When magnesium iron chromium oxide (MgFeCrO4) (P4122) (at a temperature of 600 K) is calculated with r2SCAN+U, the cubic anharmonic force as a percentage of the harmonic force at classical thermal displacements is 22, the percent 4-phonon contribution to τ⁻¹ of heat-carrying phonons is 5 and the percent of lattice heat conduction due to interband phonon tunneling is 6.

When strontium copper iridium oxide (Sr3CuIrO6) (C2/c) (at a temperature of 600 K) is calculated with DFT-r2SCAN, the cubic anharmonic force as a percentage of the harmonic force at classical thermal displacements is 23, the percent 4-phonon contribution to τ⁻¹ of heat-carrying phonons is 7 and the percent of lattice heat conduction due to interband phonon tunneling is 20.

When KMnSb (P4/nmm) (at 300 K) is calculated with r2SCAN+rVV10, the cubic anharmonic force as a percentage of the harmonic force at classical thermal displacements is 22, the percent 4-phonon contribution to τ⁻¹ of heat-carrying phonons is 8 and the percent of lattice heat conduction due to interband phonon tunneling is 2.

We ran DFT-r2SCAN on strontium lanthanum aluminum oxide (SrLaAl3O7) (Cmm2) (at a temperature of 300 K) and found that its cubic anharmonic force as a percentage of the harmonic force at classical thermal displacements is 15, its percent 4-phonon contribution to τ⁻¹ of heat-carrying phonons is 11 and its percent of lattice heat conduction due to interband phonon tunneling is 18.

When orthorhombic CrHoO3 (at a temperature of 300 K) is calculated with r2SCAN+U, the cubic anharmonic force as a percentage of the harmonic force at classical thermal displacements is 14, the percent 4-phonon contribution to τ⁻¹ of heat-carrying phonons is 8 and the percent of lattice heat conduction due to interband phonon tunneling is 4.

We ran DFT-r2SCAN on Sr3CaCu2O6 (Cm) (at 600 K) and found that its cubic anharmonic force as a percentage of the harmonic force at classical thermal displacements is 24, its percent 4-phonon contribution to τ⁻¹ of heat-carrying phonons is 10 and its percent of lattice heat conduction due to interband phonon tunneling is 19.

When Sr2GdO4 (Pbam) (at 300 K) is calculated with DFT-r2SCAN, the cubic anharmonic force as a percentage of the harmonic force at classical thermal displacements is 21, the percent 4-phonon contribution to τ⁻¹ of heat-carrying phonons is 7 and the percent of lattice heat conduction due to interband phonon tunneling is 5.

We ran DFT-r2SCAN on barium strontium silicide (BaSrSi) (Pnma) (at a temperature of 300 K) and found that its cubic anharmonic force as a percentage of the harmonic force at classical thermal displacements is 19, its percent 4-phonon contribution to τ⁻¹ of heat-carrying phonons is 14 and its percent of lattice heat conduction due to interband phonon tunneling is 8.

When SrHfGeO5 (C2/c) (at 300 K) is calculated with DFT-r2SCAN, the cubic anharmonic force as a percentage of the harmonic force at classical thermal displacements is 15, the percent 4-phonon contribution to τ⁻¹ of heat-carrying phonons is 18 and the percent of lattice heat conduction due to interband phonon tunneling is 16.

We ran r2SCAN+rVV10 on CCl2Lu2 (R-3m) (at a temperature of 300 K) and found that its cubic anharmonic force as a percentage of the harmonic force at classical thermal displacements is 17, its percent 4-phonon contribution to τ⁻¹ of heat-carrying phonons is 5 and its percent of lattice heat conduction due to interband phonon tunneling is 1.

When zinc-blende BP (F-43m) (at 600 K) is calculated with DFT-r2SCAN, the cubic anharmonic force as a percentage of the harmonic force at classical thermal displacements is 15, the percent 4-phonon contribution to τ⁻¹ of heat-carrying phonons is 6 and the percent of lattice heat conduction due to interband phonon tunneling is 0.00.

When palladium titanium oxide (PdTiO4) (Cmmm) (at a temperature of 600 K) is calculated with DFT-r2SCAN, the cubic anharmonic force as a percentage of the harmonic force at classical thermal displacements is 19, the percent 4-phonon contribution to τ⁻¹ of heat-carrying phonons is 17 and the percent of lattice heat conduction due to interband phonon tunneling is 8.

We ran DFT-r2SCAN on aluminogermanate sodalite Al3Ge3INa4O12 (at a temperature of 300 K) and found that its cubic anharmonic force as a percentage of the harmonic force at classical thermal displacements is 16, its percent 4-phonon contribution to τ⁻¹ of heat-carrying phonons is 15 and its percent of lattice heat conduction due to interband phonon tunneling is 17.

When sodium tungsten oxide (Na2WO4) (Fd-3m) (at a temperature of 300 K) is calculated with DFT-r2SCAN, the cubic anharmonic force as a percentage of the harmonic force at classical thermal displacements is 15, the percent 4-phonon contribution to τ⁻¹ of heat-carrying phonons is 11 and the percent of lattice heat conduction due to interband phonon tunneling is 13.

We ran DFT-r2SCAN on barium yttrium oxide (BaY2O4) (Fd-3m) (at a temperature of 600 K) and found that its cubic anharmonic force as a percentage of the harmonic force at classical thermal displacements is 22, its percent 4-phonon contribution to τ⁻¹ of heat-carrying phonons is 6 and its percent of lattice heat conduction due to interband phonon tunneling is 13.

We ran DFT-r2SCAN on O7Si2Sr2Zn (P-421m) (at a temperature of 600 K) and found that its cubic anharmonic force as a percentage of the harmonic force at classical thermal displacements is 20, its percent 4-phonon contribution to τ⁻¹ of heat-carrying phonons is 19 and its percent of lattice heat conduction due to interband phonon tunneling is 37.

We ran r2SCAN+U on Ba2MnO7Si2 (P-421m) (at a temperature of 600 K) and found that its cubic anharmonic force as a percentage of the harmonic force at classical thermal displacements is 21, its percent 4-phonon contribution to τ⁻¹ of heat-carrying phonons is 12 and its percent of lattice heat conduction due to interband phonon tunneling is 29.

When calcium fluoride (CaF2) (Pnma) (at a temperature of 300 K) is calculated with DFT-r2SCAN, the cubic anharmonic force as a percentage of the harmonic force at classical thermal displacements is 17, the percent 4-phonon contribution to τ⁻¹ of heat-carrying phonons is 16 and the percent of lattice heat conduction due to interband phonon tunneling is 23.

We ran DFT-r2SCAN on double perovskite LuNbO6Sr2 (at a temperature of 300 K) and found that its cubic anharmonic force as a percentage of the harmonic force at classical thermal displacements is 15, its percent 4-phonon contribution to τ⁻¹ of heat-carrying phonons is 12 and its percent of lattice heat conduction due to interband phonon tunneling is 15.

When iron iridium bromide (FeIrBr6) (P-31c) (at a temperature of 600 K) is calculated with r2SCAN+U+rVV10, the cubic anharmonic force as a percentage of the harmonic force at classical thermal displacements is 26, the percent 4-phonon contribution to τ⁻¹ of heat-carrying phonons is 14 and the percent of lattice heat conduction due to interband phonon tunneling is 9.

We ran r2SCAN+rVV10 on ordered Mg0.5Hg0.5Se (P21/m) (at a temperature of 300 K) and found that its cubic anharmonic force as a percentage of the harmonic force at classical thermal displacements is 24, its percent 4-phonon contribution to τ⁻¹ of heat-carrying phonons is 21 and its percent of lattice heat conduction due to interband phonon tunneling is 9.

We ran DFT-r2SCAN on strontium tin oxide (Sr4SnO6) (R-3c) (at a temperature of 300 K) and found that its cubic anharmonic force as a percentage of the harmonic force at classical thermal displacements is 17, its percent 4-phonon contribution to τ⁻¹ of heat-carrying phonons is 8 and its percent of lattice heat conduction due to interband phonon tunneling is 13.

We ran r2SCAN+U on Cr2MoO6Si (P1) (at a temperature of 600 K) and found that its cubic anharmonic force as a percentage of the harmonic force at classical thermal displacements is 19, its percent 4-phonon contribution to τ⁻¹ of heat-carrying phonons is 5 and its percent of lattice heat conduction due to interband phonon tunneling is 11.

When BLa3O9W (P63) (at a temperature of 600 K) is calculated with DFT-r2SCAN, the cubic anharmonic force as a percentage of the harmonic force at classical thermal displacements is 20, the percent 4-phonon contribution to τ⁻¹ of heat-carrying phonons is 23 and the percent of lattice heat conduction due to interband phonon tunneling is 59.

When indium sulfide (InS) (C2/m) (at a temperature of 300 K) is calculated with r2SCAN+rVV10, the cubic anharmonic force as a percentage of the harmonic force at classical thermal displacements is 18, the percent 4-phonon contribution to τ⁻¹ of heat-carrying phonons is 11 and the percent of lattice heat conduction due to interband phonon tunneling is 1.

When yttrium nickel palladium oxide (Y2NiPdO6) (P21/c) (at a temperature of 600 K) is calculated with r2SCAN+U, the cubic anharmonic force as a percentage of the harmonic force at classical thermal displacements is 22, the percent 4-phonon contribution to τ⁻¹ of heat-carrying phonons is 18 and the percent of lattice heat conduction due to interband phonon tunneling is 23.

We ran DFT-r2SCAN on SrNb2O6 (C2/m) (at 300 K) and found that its cubic anharmonic force as a percentage of the harmonic force at classical thermal displacements is 15, its percent 4-phonon contribution to τ⁻¹ of heat-carrying phonons is 6 and its percent of lattice heat conduction due to interband phonon tunneling is 5.

When RbMgBO3 (P213) (at 600 K) is calculated with DFT-r2SCAN, the cubic anharmonic force as a percentage of the harmonic force at classical thermal displacements is 20, the percent 4-phonon contribution to τ⁻¹ of heat-carrying phonons is 16 and the percent of lattice heat conduction due to interband phonon tunneling is 37.

When aluminum iridium bromide (AlIrBr6) (C2) (at a temperature of 300 K) is calculated with r2SCAN+rVV10, the cubic anharmonic force as a percentage of the harmonic force at classical thermal displacements is 16, the percent 4-phonon contribution to τ⁻¹ of heat-carrying phonons is 7 and the percent of lattice heat conduction due to interband phonon tunneling is 1.

When Ba2MgO7Si2 (P-421m) (at a temperature of 600 K) is calculated with DFT-r2SCAN, the cubic anharmonic force as a percentage of the harmonic force at classical thermal displacements is 20, the percent 4-phonon contribution to τ⁻¹ of heat-carrying phonons is 11 and the percent of lattice heat conduction due to interband phonon tunneling is 26.

We ran DFT-r2SCAN on calcium rhodium oxide (CaRh2O4) (Pnma) (at a temperature of 300 K) and found that its cubic anharmonic force as a percentage of the harmonic force at classical thermal displacements is 13, its percent 4-phonon contribution to τ⁻¹ of heat-carrying phonons is 19 and its percent of lattice heat conduction due to interband phonon tunneling is 3.

We ran DFT-r2SCAN on platinum aluminum chromium oxide (Pt2AlCrO8) (Immm) (at a temperature of 600 K) and found that its cubic anharmonic force as a percentage of the harmonic force at classical thermal displacements is 16, its percent 4-phonon contribution to τ⁻¹ of heat-carrying phonons is 5 and its percent of lattice heat conduction due to interband phonon tunneling is 2.